Calculated properties

According to RPBE + dilute-defect thermodynamics, a missing Si atom (v_Si) in HfSi₂ (space group No. 63) (Wyckoff 4c site of Si, shortest interatomic distance 2.39 Å (to Si)) (remark: not checked against measurements) has an effective E_f of the defect in stoichiometric material at low T of 0.57 eV. According to RPBE on r²SCAN+rVV10 geometries, free-standing monolayer 1H-MoS₂ with a 21.8°, S-S-bonded 5-7 tilt boundary and one adsorbed Zr atom (remark: the same calculation in r2SCAN+rVV10 missed its lab check) has a binding energy at the most stable site, relative to the free atom (positive = bound) of 6.98 eV, a penetration transition-state energy vs. free atom of -5.52 eV, a relative energy of the deepest site (zero: adatom on pristine sheet) of -4.45 eV and an energy relative to an adatom on the pristine sheet at the transition state for passing through of -2.99 eV. At the ωB97M-V//ωB97X-D3(BJ) level, gaseous Ta(OEt) (name: ethoxotantalum) (remark: a ground state's spin is unsure) shows an energy of the relaxed cation relative to the cation at the neutral geometry of -0.09 eV. At the r2SCAN level, an O atom (bonded to 3 In and 1 Ga; 3.70 Å from the defect) at interstitial H (charge +1; as a hydroxyl; nearest metals Zn at 2.5 Å, In at 2.6 Å, Ga at 2.9 Å, Zn at 2.9 Å and Zn at 3.1 Å) in a-InGaZnO₄ cooled at a rate of 3 × 10¹² K/s (remark: such values missed their lab check; a learned potential made the glass; includes a lasting rearrangement of the glass; the sign means little, as η is near 1) shows a NQCC C_Q for ¹⁷O of -2.00 MHz and a η (EFG) of 0.92. According to RPBE + dilute-defect thermodynamics, Ca on Si's site in CaSi2 (space group R-3m) (the 6c Si site whose nearest neighbor is Si at 2.43 Å) (remark: not checked against measurements) has an effective E_f of the defect in stoichiometric material at low T of 3.81 eV. At the ωB97X-D3(BJ) level, gaseous NbOCl2⁺ (singlet, cation of: dichlorooxoniobium) shows a zero-point energy correction of 0.167 eV. At the transition-state theory on HSE06-D3(BJ)//r²SCAN+rVV10 level, the reaction O-H* + HfCp(NMe2)3 → O-Hf(C5H5)(NMe2)2* + HNMe2 (HfCp(NMe2)3 = (cyclopentadienyl)tris(dimethylamido)hafnium) at a full inhibitor layer of iodoethane (bound by EtI → C2H5* + I*; 1.7 per nm²) on a-HfO₂ with a surface OH coverage of 6.7 per nm² (10 Pa gas pressure, 1.19 nm² cell) (remark: not checked against measurements; a spectator ligand has slipped on or left its metal; from a constrained structure, not a true saddle; one patch of a glass that a learned potential made; with estimated vibrations) shows a common logarithm of the net per-site reaction rate in s⁻¹ at 150 °C, competition from other reactions ignored of -3.6, a common logarithm of the net per-site reaction rate in s⁻¹ at 250 °C, competition from other reactions ignored of -4.3 and a common logarithm of the net per-site reaction rate in s⁻¹ at 350 °C, competition from other reactions ignored of -4.7. According to rev-vdW-DF2, a bilayer of WSSe (Se-W-S from the bottom) on WSe2 in AbA BcB stacking (sites lettered from the bottom, anions in capitals, strained to a common lattice) (remark: not checked against measurements) has a VBM energy with the top-side vacuum level set to zero of -5.884 eV and an E_CBM w.r.t. the vacuum above the top surface of -4.581 eV.